Simulation summary

| Formula | Space group | Case | observed | Functional | Remark | Magnetic moment [μB/atom] |
|---|---|---|---|---|---|---|
| Sr2IrNiO6 | I4/m | pressurized to 16 GPa | - | r2SCAN+rVV10 | doubtful: the run may have ended in a false, metastable or unconverged electronic or spin state | 0.00 |
| Fe2Ni5 | C2/m | biaxially strained by +3% in the (001) plane | - | DFT-PBEsol | - | 1.19 |
| thortveitite-type Mn2P2O7 | C2/m | +1% biaxial strain in the (100) plane | - | DFT-PBE | - | 0.91 |
| ferrous fluoride | P4_2/mnm | - | FeF2 (amorphous): saturation moment per atom 1.3 μB (film, approximate; saturated at high field, below 21 K, magnetization) | PBE+U | - | 0.00 |
| CuMnCrF6 | P-31c | - | - | DFT-r2SCAN | - | 0.89 |
| AuFeTe2 | P-6m2 | pressurized to 2 GPa | - | DFT-PBEsol | - | 0.77 |
| rhombohedral BiFeO3 | R3c | -3% biaxial strain in the (0001) plane | BiFeO3 (perovskite): saturation moment per atom 0.01 μB (in a saturating field, 5 K, weak ferromagnetism of canted antiferromagnet, epitaxial film, SQUID magnetometry) | RPBE | not the ground state | 0.68 |
| Fe2CoNi | P4/mmm | +1% uniaxial strain along [001] | - | DFT-PBE | - | 1.92 |
| NiAs-type manganese(II) telluride | - | -4.5% uniaxial deformation along [0001], cell otherwise fixed | - | DFT-PBE | - | 0.00 |
| CdFeSeTe | Pmmm | constrained to the CdFeSTe lattice | - | DFT-PBE | - | 0.00 |
| FeOsBi2I2 | P2/m | - | - | DFT-PBEsol | doubtful | 0.09 |
| Cr2N | P-31m | on the lattice of Ta2N | - | PW91 | - | 0.81 |
| FeCoB2 | Amm2 | uniaxial strain ∥ [100]: +1% | - | DFT-PBE | - | 0.19 |
| CsMnAs3O9 | R3 | - | - | PBE+U | - | 0.00 |
| Fe4SeTe3 | P4mm | uniaxial strain ∥ [100]: -3% | - | DFT (LDA) | - | 1.11 |
| PdCo3 | R-3m | biaxially strained by -0.75% in the (0001) plane | - | rSCAN | - | 1.50 |